Q: What does ωB97M-V/SMD//B3LYP-D4 give for the transition state in the aqueous oxidation of the Si-H bond of Si(SiH3)3-H (a cluster model of silicon) by peracetic acid (3 further explicit waters, etchant at 1 mol/L, one-step oxidation; at this point: Si-O forms, H-O forms, Si-H breaks, O-O breaks and H transfer)?
A: The Wiberg bond index (WBI) for the Si-H bond to the departing group is 0.66, the IAO charge on the central Si atom is 0.34 e, the partial charge on the leaving hydrogen from intrinsic atomic orbital analysis is -0.10 e and the Si-O WBO (bond being formed) is 0.42.

Q: What does ωB97M-V/SMD//B3LYP-D4 give for the second transition state in the aqueous oxidation of the Si-H bond of Si(GeH3)3-H (a cluster model of SiGe) by ClO⁻ (3 further explicit waters, etchant at 1 mol/L, multistep oxidation; at this point: H-O forms, Si-H breaks and O-Cl breaks)?
A: The Wiberg bond index (WBI) for the Si-H bond to the departing group is 0.65, the IAO charge on the central Si atom is 0.48 e and the partial charge on the leaving hydrogen from intrinsic atomic orbital analysis is -0.09 e.

Q: What does ωB97M-V/SMD//B3LYP-D4 give for the first transition state in the aqueous cleavage of the Si-H bond of SiH(CH3)2-H (a cluster model of hydrogen-rich SiC or SiCO) by OH⁻ (3 further explicit waters, etchant at 1 mol/L, associative path; at this point: Si-O forms)?
A: The Wiberg bond index (WBI) for the Si-H bond to the departing group is 0.91, the IAO charge on the central Si atom is 1.04 e, the partial charge on the leaving hydrogen from intrinsic atomic orbital analysis is -0.20 e and the Si-O WBO (bond being formed) is 0.21.